{"formula": "α-germanium", "case": "chromium at a substitutional site (Cr_Ge), at the measured lattice, charge -1, spin 3/2, about C3v symmetry, nucleus: Ge with 4 Ge at 2.45 to 2.46 Å, 3.97 Å from the atom with the most spin, mean of 6 alike", "xc": "DD-PBE0 on HSE06 geometries", "remark": "may be spin-contaminated; sensitive to the k-mesh; the isotropic part lacks core polarization", "isotropic ⁷³Ge hyperfine constant [MHz]": -2.89, "⁷³Ge axial hyperfine parameter b (defined by A∥ = a + 2b) [MHz]": 0.22}
{"formula": "α-aluminium oxide", "sg": "R-3c, #167", "case": "lanthanum–zirconium defect pair (La_Al–Zr_Al), charge 0, spin 1/2, about C3 symmetry, nucleus: O with 4 Al at 1.85 to 1.99 Å, 3.47 Å from the atom with the most spin, mean of 3 alike", "xc": "PBEsol on HSE06 geometries", "isotropic hyperfine parameter a for ¹⁷O [MHz]": -2.21, "electron–nuclear dipolar coupling constant T for ¹⁷O (A∥ = A_iso + 2T) [MHz]": -0.37, "quadrupolar coupling constant χ of oxygen-17 [MHz]": 2.10, "spin-up minus spin-down electron count in the atom's Voronoi cell [electrons]": 0.007}
{"formula": "hexagonal lanthanum(III) oxide", "sg": "P-3m1, #164", "case": "chromium-on-lanthanum substitution (Cr_La), charge -1, spin 2, about C1 symmetry, nucleus: Cr with 4 O at 2.00 to 2.11 Å, part of the defect and with the most spin", "xc": "DFT-HSE06", "remark": "transition-metal guests' couplings missed their lab check; the orbital term is left out, and may be large", "⁵³Cr isotropic HFCC a_iso [MHz]": 1.86, "anisotropic hyperfine constant b of ⁵³Cr (A∥ = a + 2b) [MHz]": -4.11}
{"formula": "a-In–Ga–Zn–O with cation ratio In:Ga:Zn = 2:3:1", "case": "Ga atom (bonded to 5 O; 3.62 Å from the defect) at an O vacancy holding one H (charge -1; as H on metal; the missing O was bonded to 1 In, 2 Ga and 1 Zn; nearest metals In at 1.6 Å, Ga at 2.0 Å, Ga at 2.1 Å, Zn at 2.7 Å and Ga at 3.5 Å)", "xc": "HSE06 on r2SCAN geometries", "remark": "such values missed their lab check; a learned potential made the glass; it may ionize in a larger cell; metals trap two of the electrons, and in HSE06 such forms are almost never as stable as charge +1", "C_Q(⁷¹Ga) [MHz]": 9.9}
{"formula": "a-In–Ga–Zn–O with cation ratio In:Ga:Zn = 2:1:1", "case": "In atom (bonded to 5 O; 3.22 Å from the defect) at an O vacancy holding one H (charge -1; as H on metal; the missing O was bonded to 1 In, 2 Ga and 1 Zn; nearest metals Ga at 1.6 Å, Ga at 1.6 Å, Zn at 2.1 Å, In at 2.1 Å and In at 3.7 Å)", "xc": "DFT-r2SCAN", "remark": "such values missed their lab check, which had only other elements; a learned potential made the glass; it may ionize in a larger cell; metals trap two of the electrons, and in HSE06 such forms are almost never as stable as charge +1", "¹¹⁵In quadrupolar coupling constant C_Q [MHz]": -158, "η_Q": 0.60}
{"formula": "OH-terminated α-cristobalite SiO2(101) bearing 4.9 single Si–OH groups per square nanometer", "case": "O atom (in C4H13MoN2O; bonded to H and Mo; accepting 2 H bonds from O) of the adsorbed product of the step O-Mo(NMe2)3* + H2O → O-Mo(NMe2)2(OH)* + HNMe2 (earlier: Mo(NMe2)4 binds at O-H and loses NMe2 as HNMe2), coverage 0.61 per nm²", "xc": "HSE06 ΔSCF on r2SCAN+rVV10 geometries", "remark": "its lab check passed, but had no case like this; not fully relaxed in its magnetic state; the product may have lower forms", "binding energy E_b of the oxygen 1s level with respect to the vacuum level of the surface without adsorbates (calibrated to one measured line) [eV]": 537.53, "binding energy offset of the oxygen 1s photoemission peak from the substrate's own peak [eV]": -0.42}
{"formula": "zinc-blende indium monophosphide", "sg": "F-43m, #216", "case": "sulfur–hydrogen defect pair (S_P–H_i), charge 0, C3v symmetry", "xc": "PBEsol at r2SCAN's lattice", "remark": "the structure may be metastable in r2SCAN", "H-In bond distance at the defect in the 64-site cell with one k-point [Å]": 1.888, "⟨d(S–In)⟩ (defect S, 3 neighbors, 64-site cell, 1 k-point) [Å]": 2.581}
{"formula": "hafnium dioxide", "sg": "Pca21, #29", "case": "nitrogen–tantalum defect pair (N_O–Ta_Hf), charge +1, spin 1/2, on the O site with 3 Hf at a mean 2.10 Å, about C1 symmetry, nucleus: Ta with 1 N at 2.00 Å and 6 O at 2.02 to 2.15 Å, part of the defect, 2.0 Å from the atom with the most spin", "xc": "DFT-HSE06", "remark": "transition-metal guests' couplings missed their lab check; the PAW potential made test molecules' isotropic parts too large; the electron may be partly the host's own; the isotropic part lacks core polarization; in a test radical the isotropic part was over 25% off the all-electron value", "principal ¹⁸¹Ta HFCC (lowest in magnitude) [MHz]": -76.1, "principal ¹⁸¹Ta HFCC (second largest in magnitude) [MHz]": -82.1, "¹⁸¹Ta A-tensor principal component with the largest absolute value [MHz]": -84.3}
{"formula": "amorphous-phase GeS2", "case": "reaction S-S + HBr → S-Br + H-S of one molecule with one S-S bond, at one 2.06 Å bond picked as typical, with the attacked S bonded to 1 S and 1 Ge, and the leaving S to 1 S and 1 Ge at an angle of 94° to the bond, with the molecule beside it, before it reacts", "xc": "r2SCAN+rVV10", "remark": "a learned potential made the glass", "attacked-S Bader charge [e]": -0.32, "Bader charge on the leaving S atom [e]": -0.31, "Bader effective charge of the Br atom originating from the molecule [e]": -0.20, "net Bader charge on the transferring H [e]": 0.16}
{"formula": "amorphous HfO2 film on amorphous SiO2", "case": "Hf atom (bonded to 6 O at 1.98 to 2.20 Å; 3.7 Å from the defect's centre; 3.5 Å into the amorphous HfO2 from the interface) at interstitial H (charge +1; 4.0 Å into the amorphous HfO2 from the interface) in a stack", "xc": "r2SCAN ΔSCF on HSE06 geometries", "remark": "atoms' shifts narrowly missed their lab check; one small model of the interface; includes a wider rearrangement of the stack; the frozen core made Hf's shifts 21% too large in test molecules", "Hf 4f core-level shift relative to the same atom in the defect-free structure [eV]": 0.15}
{"formula": "amorphous Si3N4 surface with 4.3 F/nm² and 4.3 NH/nm²", "case": "etch step (*N)2(*NH)SiF + HCl(g) → (*N)(*NH)SiClF + *NH (HCl breaking the Si-N back bond (to *N)), at the Si that starts bonded to F at 1.59, N at 1.69, N at 1.80 and N at 1.84 Å, whose 1.80 Å bond breaks, 1.16 nm² cell", "xc": "HSE06-D3(BJ)//r2SCAN+rVV10", "remark": "one patch of a glass that a learned potential made; one site of one small amorphous model; the surface is metastable, as it has a lower form", "calculated E_gap (thin slab, incl. surface states, before reaction) [eV]": 4.96, "position of the slab's highest filled level prior to reaction, with the vacuum level set to zero [eV]": -6.93, "slab LUMO energy vs. vacuum before the reaction step [eV]": -1.96, "calculated HOMO–LUMO gap of the thin slab at the transition state, including surface states [eV]": 4.94}
{"formula": "bare Ir(111)", "case": "band of the symmetric Ir-Si stretch of SiH bonded to three Ir (one mode per cell) at the reacting site after the step SiH3* → SiH2* + H* (earlier: SiH4 dissociates at its bond to H), 1.0 nm² cell", "xc": "r2SCAN+rVV10", "remark": "one H had left the Si atom beforehand, which the equation doesn't show; the product may have lower forms", "average length of the stretching bonds [Å]": 2.314, "Cartesian spring constant between the bonded atoms along the internuclear axis [eV/Å²]": 9.8}
{"formula": "amorphous gallium-zinc oxide (1:5 Ga:Zn)", "case": "78 O atoms, defect-free, quenched sample 4", "xc": "LAK on r2SCAN geometries", "remark": "such values missed their lab check; a learned potential made the glass", "mean absolute ¹⁷O quadrupolar coupling constant C_Q over all sites [MHz]": 2.85, "site-averaged magnitude of the ¹⁷O NMR quadrupolar coupling C_Q (25 sites with 3 metal atoms in the first coordination shell) [MHz]": 4.19, "site-averaged magnitude of the ¹⁷O NMR quadrupolar coupling C_Q (53 sites with 4 metal atoms in the first coordination shell) [MHz]": 2.23}
{"formula": "Cl on O's site in amorphous Ga-Zn oxide (Ga:Zn = 2:1)", "case": "at an O site originally bonded to Ga at 1.86 Å, Ga at 1.92 Å, Ga at 2.02 Å", "xc": "HSE06 (relaxed in HSE06)", "remark": "a learned potential made the glass; not checked against measurements; one site in one model", "Fermi level, counted upwards from the conduction band minimum, at which the ion takes two electrons and parts into a neutral O vacancy and a distant ion (charge +1) [eV]": 0.64}
{"formula": "an extra Br atom in amorphous MoN", "case": "in one cell, at the most stable site, with nearby atoms Mo 2.51, Mo 2.52, Mo 2.60, N 2.64, Mo 2.67, N 2.72 Å away, without zero-point energy", "xc": "DFT-r2SCAN", "remark": "not checked against measurements; a most stable site has a host atom moved to another place, and a lower one may have been missed; a learned potential made the glass", "solution energy E_sol at the lowest-energy site (per atom, referenced to Br2 gas) [eV]": 0.63}
{"formula": "vacancy on the C sublattice near the nitrided SiO2/4H-SiC interface on the polar faces", "case": "0.8 Å into the 4H-SiC from interface 2, the C face, (000-1), of 4H-SiC against nitrided SiO2, at a site bonded to 1 O + 3 Si", "xc": "DFT-HSE06", "remark": "one site in one model; the defect moves or rebonds away from this site", "spin-only total magnetic moment of the supercell, charge state +2 [Bohr magnetons]": 0.00, "d_min(O-Si) across the vacancy, q = +2 [Å]": 1.85}
{"formula": "amorphous In-Ga-Zn oxide (In:Ga:Zn = 10:1:1)", "case": "O atom (bonded to 2 In and 1 Ga at 1.84 to 2.12 Å), defect-free, quenched sample 5", "xc": "r2SCAN with semicore states", "remark": "such values missed their lab check; a learned potential made the glass", "oxygen-17 quadrupolar coupling C_Q [MHz]": 5.33}
{"formula": "surface reaction Mo((CH3)3CN)2Cl2(a) → Mo((CH3)3CN)2Cl(a) + Cl(a) on Mo(110) with a preadsorbed Si density of 11.4 nm⁻²", "case": "1.75 nm² cell", "xc": "RPBE//rev-vdW-DF2", "remark": "the surface itself rearranges", "apparent activation energy relative to the gas-phase reactant [eV]": 0.55}
{"formula": "solid Ba(C5Me5)2(C4H13N3) (C4H13N3 has SMILES NCCNCCN)", "case": "molecular crystal, space group C2/c, 4 formula units per primitive cell, an ordered model of a disordered crystal", "xc": "r2SCAN+rVV10//rev-vdW-DF2", "remark": "the same calculation in rev-vdW-DF2 missed its lab check on differences between like compounds", "molar enthalpy of sublimation at T = 298 K [kJ mol⁻¹]": 181.1}
{"formula": "formation of [Cd(C2H4O7P2)(H2O)4]²⁻(aq) and H⁺(aq) from [Cd(C2H5O7P2)(H2O)4]⁻(aq)", "case": "ligand, in any protonation state: 1-hydroxyethane-1,1-diphosphonate", "xc": "PBE0-D3(BJ)/SMD//B3LYP-D4 with 12 explicit outer waters", "remark": "the same calculation in ωB97M-V/SMD missed its lab check; the method's mean absolute error on like measurements is 2.2 log units", "acid dissociation constant (pKa) at 25 °C": 8.0}
{"formula": "a-In–Ga–Zn–O with cation ratio In:Ga:Zn = 1:1:4", "case": "Zn atom (bonded to 4 O; 3.40 Å from the defect) at an O vacancy (charge +2; the missing O was bonded to 1 In and 2 Zn; nearest metals Zn at 1.9 Å, Zn at 2.2 Å, Zn at 2.6 Å, In at 3.0 Å and In at 3.4 Å)", "xc": "DFT-r2SCAN", "remark": "not checked against measurements; a learned potential made the glass; without the cell's charged background, about 0.2 eV higher per unit of positive charge; with the core hole its sign may differ", "initial-state Zn 1s core-level binding energy shift relative to the Zn average in the defect-free film [eV]": -0.23, "Zn 1s binding energy shift in the initial-state approximation, relative to the same atom without the defect [eV]": 0.25}
{"formula": "a-In–Ga–Zn–O with cation ratio In:Ga:Zn = 2:1:3", "case": "Zn atom (bonded to 4 O; 3.92 Å from the defect) at an O vacancy holding one H (charge -1; as H on metal; the missing O was bonded to 2 In, 1 Ga and 1 Zn; nearest metals In at 2.0 Å, In at 2.2 Å, Zn at 2.5 Å, Ga at 3.0 Å and Zn at 3.1 Å)", "xc": "DFT-r2SCAN", "remark": "such values missed their lab check; a learned potential made the glass; metals trap two of the electrons, and in HSE06 such forms are almost never as stable as charge +1", "⁶⁷Zn quadrupole coupling C_Q (eQV_zz/h) [MHz]": -20.6, "η_Q": 0.81}
{"formula": "D1a WNi4", "case": "(101) top surface, current in that plane and perpendicular to [11-1], single crystal with fully diffuse surfaces", "xc": "r2SCAN + a Boltzmann size-effect model", "remark": "not checked against measurements; its bulk resistivity comes from a calculation that missed its lab check", "resistivity at 295 K for a film thickness of 5 nm [μΩ-cm]": 47.0, "resistivity at 295 K for a film thickness of 10 nm [μΩ-cm]": 38.8, "resistivity at 295 K for a film thickness of 20 nm [μΩ-cm]": 34.7}
{"formula": "the aqueous equilibrium [Sn(C2H9N2)(OH)(H2O)3]²⁺ ⇌ [Sn(C2H8N2)(OH)]⁺ + 3 H2O + H⁺", "case": "ligand, in any protonation state: ethylenediamine", "xc": "ωB97M-V/SMD//B3LYP-D4 with no outer waters and a literature proton hydration energy", "remark": "this method missed its lab check; the method's mean absolute error on like measurements is 4.1 log units", "acid dissociation constant (pKa) at 25 °C": -4.7, "standard Gibbs free energy change for the reaction at 25 °C [kJ mol⁻¹]": -26.9}
{"formula": "Sc/P co-doped tetragonal HfO2 (P42/nmc) with 6.25% Sc and 6.25% P on the cation sites", "case": "stress-free, one quasi-random Hf28Sc2P2O64 cell", "xc": "DFT-r2SCAN", "remark": "not checked against measurements; the tetragonal cell is distorted, and is tetragonal only on average", "shortest lattice parameter of the pseudocubic cell [Å]": 5.056, "intermediate pseudocubic lattice parameter [Å]": 5.080, "largest pseudocubic lattice parameter [Å]": 5.183}
{"formula": "a shorted capacitor of wurtzite Al0.67Sc0.33N (0001) on Mo(110) and under Ru(0001)", "case": "8 cation planes thick, ordered alloy with zigzag chains of the rarer cation, bcc Mo and hcp Ru strained to fit the film, abrupt single-domain model, polarized away from the top interface", "xc": "PBEsol on r2SCAN+rVV10 geometries", "remark": "not checked against measurements", "out-of-plane internal field E_int in the film (positive if parallel to the polarization) [MV/cm]": -1.0}
{"formula": "reaction H2* → 2 H* on Al/Cu-terminated θ-CuAl2(101)", "xc": "harmonic transition-state theory on RPBE//rev-vdW-DF2", "remark": "only an estimate, as no saddle converged", "log10(k_f/s⁻¹) at 200 °C": 2.0, "log10(k_f/s⁻¹) at 300 °C": 3.3, "log10(k_f/s⁻¹) at 400 °C": 4.3, "log₁₀(k_−1/s⁻¹), reverse step, per site with θ = 1 for each reacting adsorbate, T = 300 °C": 3.6, "log10 of the reaction probability per gas-surface collision at 300 °C": -8.6}
{"formula": "GaAs (F-43m) with Pb replacing 3.12% of the Ga atoms (6.9×10²⁰ cm⁻³)", "case": "periodic array of neutral dopants, at the undoped r2SCAN lattice, no spin-orbit coupling", "xc": "LAK on r2SCAN geometries", "remark": "not checked against measurements; its carriers are neither clearly free nor bound", "E_V(doped) − E_V(undoped) with the host cores aligned [eV]": 0.008, "remaining spectral weight at the top of the valence band [%]": 98, "Pb character at the top of the valence band [%]": 1.4, "VBM spin splitting (minority − majority) [eV]": 0.019}
{"formula": "substitutional Al on the Ge site in a freestanding puckered GeSe monolayer", "xc": "DFT-HSE06", "remark": "such sites, shapes and spins missed their lab check", "total spin magnetisation (q = +1) [Bohr magnetons]": 0.0, "d_NN(Al–Se), q = +1 [Å]": 2.39, "net atomic charge of Al from Bader analysis, charge state +1 [e]": 2.19, "total spin magnetisation (q = 0) [Bohr magnetons]": 1, "d_NN(Al–Se), q = 0 [Å]": 2.36, "net atomic charge of Al from Bader analysis, charge state 0 [e]": 2.19}
{"formula": "monoclinic HfO2, space group P21/c, doped with holmium (18.8% of cation sites) and containing 4.69% compensating oxygen vacancies", "case": "stress-free, one quasi-random Hf26Ho6O61 cell", "xc": "r2SCAN+rVV10", "mean Bader charge on Ho atoms [e]": 2.20, "mean Bader charge on Hf atoms [e]": 2.71, "mean Bader charge on O atoms [e]": -1.37}
{"formula": "tetragonal SrTiO3", "sg": "I4/mcm", "case": "Os on Ti's site, net spin 1 μB at charge +3 and 2 μB at charge +2", "xc": "DFT-HSE06", "remark": "depends on the cell's size; may include a distortion of the host itself", "mass-weighted structural difference ΔQ = (Σ m_i ΔR_i²)^½ between charge states +3 and +2 [amu^½ Å]": 1.58, "peak atomic displacement for the +3/+2 charge-state pair [Å]": 0.07}
{"formula": "an adlayer of NH on Rh(100)", "case": "1.16 nm² cell", "xc": "rev-vdW-DF2", "remark": "lies above a mixture of thinner and denser layers in rev-vdW-DF2", "WF at 8.6 per nm² [eV]": 3.08, "mean Bader partial charge summed over each adsorbate, at 8.6 adsorbates per square nanometer [e]": -0.56}